{"formula": "cleavage of the Ti–O bond by H3PO4 in water for the Ti(OH)3-OTi(OH)3 cluster model of TiO2", "case": "2 further explicit waters, etchant at 1 mol/L, a path on which the metal first binds the new group", "xc": "LC-ωPBE-D3(BJ)/SMD//B3LYP-D4", "remark": "this method missed its lab check; B3LYP-D4 and ωB97M-V disagree, so the saddle may be misplaced; the metal has fewer neighbors than in many solids, so may react far more easily than its film; the metal may hold too few waters; ωB97M-V's barriers on metals are below measured ones; forms with a further bridge, which can be much lower, were left out", "Gibbs free energy barrier at 25 °C (largest rise from the reactants or any preceding minimum, including off-path minima) [kJ/mol]": 50.4, "log10 of the reaction rate per bond in 1/s from the Eyring equation at 25 °C with 1 M etchant": 4.0}
{"formula": "HZO (HfZrO4)", "sg": "Pc", "case": "Sc-vacancy pair (Sc_Hf–v_O), polar orthorhombic phase, Hf and Zr in alternate (001) planes, charge 0, spin 1/2, on the O site with 2 Hf and 1 Zr at a mean 2.11 Å, about C1 symmetry, nucleus: Zr with 6 O at 2.02 to 2.22 Å, with the most spin", "xc": "HSE06 hybrid DFT", "remark": "the isotropic part is numerically unsure by about 3 MHz; the isotropic part lacks core polarization", "isotropic hyperfine parameter a for zirconium-91 [MHz]": -72.1}
{"formula": "HfO2(-111) (monoclinic, hydroxylated, terminal OH 2.3/nm², bridging OH 2.3/nm²)", "case": "band of the skeletal bend at C bonded to Mo and O (mixed with the skeletal bend at Mo bonded to five C and O; the 3rd highest in wavenumber of 4 such; one mode per cell) at the reacting site after the step Mo(CO)6 → Mo(CO)5* + CO, 1.3 nm² cell", "xc": "r2SCAN+rVV10", "remark": "such values missed their lab check in r2SCAN+rVV10; the product may have lower forms", "wave number (harmonic) [cm⁻¹]": 393, "harmonic frequency of the deuterated isotopologue (D replacing H) [cm⁻¹]": 391}
{"formula": "CF2 adsorption complex on hydroxylated m-ZrO2(-111) (2.3 terminal OH/nm², 2.3 bridging OH/nm², 2.3 H2O/nm²)", "case": "coverage 0.75 per nm², intact", "xc": "r2SCAN+rVV10", "remark": "at best metastable, as a reacted form is lower in r2SCAN+rVV10; a bond of the surface opens", "distortion energy of the surface on adsorption [eV]": 2.18, "adsorbate deformation energy [eV]": 0.67, "E_int between the deformed adsorbate and surface [eV]": -4.66, "non-local van der Waals contribution to the adsorption energy [eV]": -0.19, "adsorption-induced change in zero-point energy [eV]": 0.09, "highest adsorbate harmonic frequency [cm⁻¹]": 1168}
{"formula": "α-In2Se3-type GaInSe2Te monolayer, atomic planes Se/Ga/Te/In/Se from bottom to top", "case": "the polar form is the one with its fourfold metal below, uniform polarization reversal at fixed lattice, starting with the fourfold metal below and sixfold above, s is the path length over all atoms", "xc": "r2SCAN+rVV10", "remark": "not checked against measurements; rough, as the gap is nearly or fully closed; the gap closes away from the polar form, so it's sensitive to the k-mesh", "E(s) − E(0) at s = 4.59 Å [meV per 5-atom cell]": 289.4}
{"formula": "4H-SiC", "sg": "P63mc", "case": "Ti on C's site, 4H polytype, hexagonal (h) C site, charge +1, 1 unpaired electron, Ti relaxed off the site, like an interstitial beside a vacancy, no free-carrier scattering, 1e20 defects/cm³, averaged over directions", "xc": "r2SCAN + T-matrix and Boltzmann transport", "remark": "this method missed its lab check on dopants that give free carriers; the defect's scattering is probably a little low; leaves out scattering by the defect's spin or reorientation", "lattice thermal conductivity at room temperature with a boundary scattering length of 20 nm [W/mK]": 20.8, "lattice thermal conductivity at room temperature with a boundary scattering length of 100 nm [W/mK]": 38.8, "lattice thermal conductivity at room temperature with a boundary scattering length of 1000 nm [W/mK]": 68.3}
{"formula": "Si3H8* + F* → SiH3SiH2SiH2* + HF* step on C54-structured TiSi2(131) with Si/Ti termination, Miller indices referred to axes a < b < c", "xc": "harmonic transition-state theory on r2SCAN+rVV10//rev-vdW-DF2", "remark": "the same calculation in rev-vdW-DF2 missed its lab check on barriers; only an estimate, as no saddle converged; further bonds break past the saddle", "log10 of the forward rate constant in s⁻¹ at 200 °C, per site at unit coverages": -9.0, "log10 of the forward rate constant in s⁻¹ at 300 °C, per site at unit coverages": -5.1, "log10 of the forward rate constant in s⁻¹ at 400 °C, per site at unit coverages": -2.2}
{"formula": "silicon (Si)", "sg": "Fd-3m", "case": "cleavage along a (111) plane decorated with Fe interstitials, 1.95 Fe per nm² or 1 per 4 primitive cells of the plane, neutral cell, cut between atomic planes 2.36 Å apart", "xc": "r2SCAN+rVV10 on r2SCAN geometries", "remark": "not checked against measurements; may depend on the slab's thickness; less certain, as the guest may lift the face's reconstruction", "relative change in relaxed W_sep vs. the pure crystal [%]": -6.2, "relaxed work of separation W_sep (both surfaces combined) [J/m^2]": 3.10}
{"formula": "aluminum antimonide (AlSb)", "sg": "F-43m", "case": "Al recoil, bonded to 4 Sb, 144-atom cell at 0 K, kicked about 3° off [-1-1-1], 68° from pointing at a bonded neighbour, on a line that passes 2.3 Å from the Sb atom 4.6 Å ahead, one trajectory after a recoil of 24.8 eV", "xc": "PBEsol on r2SCAN geometries", "remark": "not checked against measurements; may depend on the cell's size, as an interstitial ended nearer an image of its vacancy; run without spin, though a magnetic state lies lower", "total formation energy of the relaxed residual defects [eV]": 3.80}
{"formula": "aqueous OH⁻-induced Ge–Ge bond cleavage in Ge(OGeH3)(GeH3)2–GeH3, a cluster model for germanium beneath its native oxide", "case": "3 further explicit waters, etchant at 1 mol/L, direct path with no adduct", "xc": "PBE0-D3(BJ)/SMD//B3LYP-D4", "remark": "this method missed its lab check; a structure keeps a stray imaginary mode", "ΔG(separated reactants → intermediate) at 25 °C, with the bond cleaved and a new substituent on the central atom [kJ/mol]": 63.7}
{"formula": "non-crystalline In-Ga oxide of metal composition In:Ga = 3:1", "case": "O atom (bonded to 3 In; 2.97 Å from the defect) at an O vacancy holding one H (charge +1; as H on metal; the missing O was bonded to 3 In; nearest metals In at 2.2 Å, In at 2.5 Å, In at 2.6 Å, In at 2.8 Å and Ga at 3.0 Å)", "xc": "r2SCAN meta-GGA", "remark": "not checked against measurements; a learned potential made the glass; without the cell's charged background, about 0.2 eV higher per unit of positive charge; with the core hole its sign may differ", "initial-state O 1s core-level shift (CLS) from the mean O binding energy in the defect-free film [eV]": -0.01, "initial-state contribution to the O 1s binding energy shift, referenced to the same atom with no defect present [eV]": -0.14}
{"formula": "R3m InGaZnO4 with W substituted for 6.25% of the Zn atoms (7.7×10²⁰ cm⁻³)", "case": "crystal with Ga and Zn in separate layers, periodic array of neutral dopants, at the undoped r2SCAN lattice, site symmetry 3m, no spin-orbit coupling", "xc": "r2SCAN meta-GGA", "remark": "not checked against measurements", "electron–dopant scattering potential (rms matrix element × cell volume) for states 0.60 Å⁻¹ apart and 1.09 eV from the band edge [eV Å³]": 19}
{"formula": "As2Se3 in the amorphous state", "case": "reaction As-As + HF → As-F + H-As of one molecule with one As-As bond, at one 2.46 Å bond picked as typical, with the attacked As bonded to 2 Se and 1 As, and the leaving As to 2 Se and 1 As at angles of 88° and 105° to the bond", "xc": "r2SCAN+rVV10", "remark": "this method missed its lab check on reaction energies; a learned potential made the glass", "ΔE_rxn (vs. free molecule + empty glass, negative = favourable) [eV]": 0.45}
{"formula": "non-crystalline In-Zn oxide of metal composition In:Zn = 2:1", "case": "In atom (bonded to 5 O; to 6 O without the defect; 3.41 Å from the defect) at an O vacancy holding one H (charge +1; as H on metal; the missing O was bonded to 3 In; nearest metals In at 2.1 Å, In at 2.2 Å, In at 2.5 Å, Zn at 3.1 Å and Zn at 3.1 Å)", "xc": "LAK on r2SCAN geometries", "remark": "such values missed their lab check, which had only other elements; a learned potential made the glass", "¹¹⁵In NMR quadrupolar coupling parameter C_Q [MHz]": 238}
{"formula": "indium phosphide (InP)", "case": "substitutional Re on the In site, net spin 1 μB at charge +1 and 0 μB at charge 0", "xc": "HISS", "remark": "such values missed their lab check", "vertical photoluminescence energy for electron capture at charge +1 [eV]": 0.92, "vertical defect-to-conduction-band transition energy, initial charge 0 [eV]": 1.14, "vertical emission energy for radiative hole capture at charge state 0 [eV]": 0.58, "vertical optical ionization energy, hole to the valence band, initial charge state +1 [eV]": 0.80}
{"formula": "adsorbed cyclo-CH(O)CHCHCHCH on the (100) surface of iridium", "xc": "RPBE//rev-vdW-DF2", "remark": "the same calculation in rev-vdW-DF2 missed its lab check", "formation energy referenced to gas-phase H2O, CH4 and H2 [eV]": 6.28}
{"formula": "BiSbTe3", "sg": "P2/m", "case": "Al interstitial defect, an ordered alloy", "xc": "HSE06 hybrid DFT", "remark": "an unsure finite-size correction; a lower state may be missing; spin-orbit coupling matters here, and is left out; this method missed its lab check", "(3+/+) transition level above the valence band [eV]": 0.36, "(3+/+) transition level below the conduction band [eV]": 0.28}
{"formula": "amorphous In-Ga-Zn oxide (In:Ga:Zn = 3:1:1)", "case": "In atom (bonded to 6 O; to 5 O without the defect; 2.85 Å from the defect) at interstitial H (charge +1; as a hydroxyl; nearest metals Zn at 2.3 Å, Zn at 2.5 Å, In at 2.6 Å, In at 2.8 Å and In at 2.8 Å)", "xc": "LAK on r2SCAN geometries", "remark": "such values missed their lab check, which had only other elements; a learned potential made the glass; includes a lasting rearrangement of the glass", "¹¹⁵In NMR quadrupolar coupling parameter C_Q [MHz]": 233}
{"formula": "h-La2O3(0001), bare", "case": "etch step HCl(g) → Cl (on 2 La) + H (on 1 O), with the surface's La-O formed (HCl splitting its H-Cl bond, starting over La and O), 1.20 nm² cell", "xc": "r2SCAN+rVV10", "remark": "not checked against measurements; no saddle was found", "forward barrier from the starting geometry of the path [eV]": 0.00}
{"formula": "bare W(110)", "case": "one impact of a neutral 25 eV Kr atom, incident along the normal, on a line that passes 0.87 Å from W at the top and 0.84 Å from W 2.1 Å below the top, slab at 0 K, depths below the host's highest atom, negative above it", "xc": "r2SCAN molecular dynamics", "remark": "one trajectory, not a mean", "change in potential energy ΔU at t = 202.5 fs [eV]": 8.02, "change in potential energy ΔU at t = 370.5 fs [eV]": 5.38}
{"formula": "cobalt (Co)", "sg": "P6_3/mmc", "case": "triangular Co island of 6 atoms on the (0001) surface, unreconstructed, one layer high on the crystal's own sites, 6×6 cell, bounded by A steps (square microfacets)", "xc": "DFT (PBEsol)", "energy gain upon relaxation [eV]": 0.30, "average bond length in the island [angstrom]": 2.398, "mean height relative to the bare terrace [angstrom]": 1.82, "⟨m⟩ of the island atoms [Bohr magnetons]": 1.86}
{"formula": "amorphous 1:1:2 indium-gallium-zinc oxide", "case": "O atom (bonded to 1 In and 3 Zn; 2.73 Å from the defect) at an O vacancy holding one H (charge -1; as H on metal; the missing O was bonded to 1 Ga and 2 Zn; nearest metals Zn at 1.6 Å, Ga at 1.7 Å, Zn at 2.1 Å, Zn at 3.2 Å and Ga at 3.3 Å)", "xc": "r2SCAN meta-GGA", "remark": "not checked against measurements; a learned potential made the glass; it may ionize in a larger cell; metals trap two of the electrons, and in HSE06 such forms are almost never as stable as charge +1; without the cell's charged background, about 0.2 eV higher per unit of positive charge; with the core hole its sign may differ", "initial-state O 1s core-level shift (CLS) from the mean O binding energy in the defect-free film [eV]": 0.00, "initial-state contribution to the O 1s binding energy shift, referenced to the same atom with no defect present [eV]": 0.08}
{"formula": "gas-phase proton-transfer reaction Nb(OH)2Cl3 + H2O → Nb(OH)3Cl2 + HCl", "xc": "transition-state theory with Eckart tunneling on CCSD(T)//ωB97X-D3(BJ)", "remark": "the same calculation in ωB97M-V missed its lab check on rates; its basis overbinds saddles with such heavy atoms, so the barrier is probably too low", "log10(k_∞/cm³ molecule⁻¹ s⁻¹) at 100 °C": -15.0, "log10(k_∞/cm³ molecule⁻¹ s⁻¹) at 200 °C": -14.6, "log10(k_∞/cm³ molecule⁻¹ s⁻¹) at 300 °C": -14.3, "log10(k_∞/cm³ molecule⁻¹ s⁻¹) at 400 °C": -14.0}
{"formula": "bond scission of adsorbed CHCN that gives CH* and CN* on the Al-terminated (100) surface of NiAl", "xc": "RPBE//rev-vdW-DF2", "transition-state energy relative to the adsorbed reactant [eV]": 1.77}
{"formula": "initially bare NbN(100), after adsorbing 20.6 H per nm²", "case": "0.78 nm² cell", "xc": "r2SCAN+rVV10", "remark": "a rebuilt layer, which a real surface needn't reach", "mean q_Bader(N) before modification, lifted surface N bonded to 3 added H atoms [e]": -1.72, "⟨q_Bader⟩ after modification, lifted surface N bonded to 3 added H [e]": -1.17, "⟨d(N–Nb)⟩ before modification (unbroken back bonds, lifted surface N bound to 3 added H) [angstrom]": 2.210, "⟨d(N–Nb)⟩ after modification (unbroken back bonds, lifted surface N bound to 3 added H) [angstrom]": 2.336}
{"formula": "bare tetragonal SrTiO3(001), SrO-ended", "case": "ordered monolayer of the phosphonic acid C10H6F17O3P (R-PO(OH)2 → RPO3H* + H*, R = 1H,1H,2H,2H-perfluorodecyl, H* on a surface anion), 3.3 molecules per nm², 1 per cell", "xc": "rev-vdW-DF2", "remark": "protons moved, so the layer isn't quite the equation's product; includes a rearrangement of the surface", "tail gauche bond count [per cell]": 0, "average number of bonds formed with the substrate [per molecule]": 5, "mean d(O_mol–Sr_surf) [angstrom]": 2.66}
{"formula": "α-quartz SiO2(10-10) with 7.6 vicinal silanols per nm², after adsorbing 3.1 HCl per nm²", "case": "reaction HCl(g) → HCl(surface, split or whole), 1.31 nm² cell", "xc": "(RPA+rSE)@PBEsol//r2SCAN+rVV10", "remark": "not checked against measurements", "ΔE_r averaged over coverage from 0 to this value [eV]": -0.36}
{"formula": "AlN(0001) with 75% OH and 25% H2O on the top-layer Al sites", "case": "Al atom (bonded to 3 Cl, and to 3 O of the surface) of intact adsorbed AlCl3, coverage 1.00 per nm²", "xc": "PBEsol ΔSCF on r2SCAN+rVV10 geometries", "remark": "its lab check passed, but had no case like this; the slab has an unscreened polarization field; the surface is metastable, as it has a lower form; the slab's own field lowers the top's lines by roughly 0.55 eV against the substrate's; its calibration, in a metal, may not carry over; a bond of the surface opens", "E_B(Al 2p3/2) (adsorbate-free surface E_vac = 0, calibrated to one experimental line) [eV]": 79.02}
{"formula": "[TiF(OH)(H2O)4]²⁺/[TiF(OH)(H2O)4]⁺ couple in aqueous solution", "xc": "PBE0-D3(BJ)/SMD//B3LYP-D4 with 12 explicit outer waters", "remark": "the method's mean absolute error on like measurements is 0.19 V; a structure keeps a stray imaginary mode", "E° vs SHE [V]": 0.11}
{"formula": "ZrB2", "sg": "P6/mmm", "case": "dissolved Mg, rich limits set by the pure elements or spontaneous vacancies, ignoring other compounds", "xc": "r2SCAN meta-GGA", "remark": "not checked against measurements; may not be converged with the cell's size; this route is in doubt", "activation energy for interstitial diffusion at equilibrium under Zr-rich conditions, referenced to the most stable site [eV]": 9.96, "activation energy for interstitial diffusion at equilibrium under B-rich conditions, referenced to the most stable site [eV]": 13.16}
{"formula": "clean a-Al2O3 slab", "case": "C atom (bonded to H and 2 C; C-C 1.39 Å) of intact adsorbed pyridine, coverage 0.90 per nm²", "xc": "r2SCAN ΔSCF on r2SCAN+rVV10 geometries", "remark": "not checked against measurements; one small patch, and a learned potential made the glass; a bond of the surface opens", "initial-state part of the C 1s shift (relative to C bonded to H and 2 C in gaseous pyridine, 1.39 and 1.39 Å from its heavy neighbours) [eV]": 2.26}
{"formula": "beta-silicon nitride", "case": "B-Si pair (B_Si–Si_N), charge +1, spin 1/2, on the N site with 3 Si at a mean 1.73 Å, about C1 symmetry, nucleus: Si with 3 N at 1.71 to 1.72 Å and 1 Si at 2.21 Å, 2.21 Å from the atom with the most spin", "xc": "HSE06 hybrid DFT", "remark": "the isotropic part lacks core polarization", "A_iso(²⁹Si) [MHz]": -25.5, "A_dip(²⁹Si) (A∥ = A_iso + 2A_dip) [MHz]": -4.39}